Crystal & System & Theory & Remark & Result \\
\hline
dried amorphous SiO2, with strained, exposed Si and 1.4 free OH per nm² & C atom (bonded to H, O and C) of intact adsorbed benzaldehyde, coverage 0.69 per nm² & HSE06 ΔSCF on r2SCAN+rVV10 geometries & not checked against measurements; one small patch, and a learned potential made the glass; the surface is metastable, as it has a lower form; at best metastable, as a reacted form is lower; less sure, as electrons probably drifted into a level that the hole pulls down & core-level C 1s binding-energy shift (relative to C bonded to H, O and C in gaseous benzaldehyde) 0.80 eV \\
Ru(0001) slab with an ordered (2×2) overlayer of O adatoms in threefold hcp positions (¼ monolayer) & C atom (in C11H13Hf; bonded to 3 H and Hf) of reacted HfCp2Me2 (split into C11H13Hf (on O) and CH3 (on Ru)), adsorbate coverage of 0.99 per nm² & r2SCAN ΔSCF on r2SCAN+rVV10 geometries & not checked against measurements; other products may be lower & core-level C 1s binding-energy shift (relative to C bonded to 3 H and Hf in gaseous HfCp2Me2, after adding the adsorbate-free surface's work function) -0.57 eV; initial-state part of the C 1s shift (relative to C bonded to 3 H and Hf in gaseous HfCp2Me2, after adding the adsorbate-free surface's work function) 1.36 eV; final-state (screening) part of the C 1s shift (relative to C bonded to 3 H and Hf in gaseous HfCp2Me2, after adding the adsorbate-free surface's work function) -1.93 eV \\
monoclinic HfO$_2$ ($\bar{1}$11) surface after fluorination (18.3 × 10¹⁴ F atoms/cm²) & C atom (bonded to 2 C and N) of intact adsorbed aniline, adsorbate coverage of 0.76 per nm² & HSE06 ΔSCF on r2SCAN+rVV10 geometries & not checked against measurements; the surface is metastable, as it has a lower form; a bond of the surface opens & C 1s core-level shift relative to C bonded to N and 2 C in gas-phase aniline 0.84 eV \\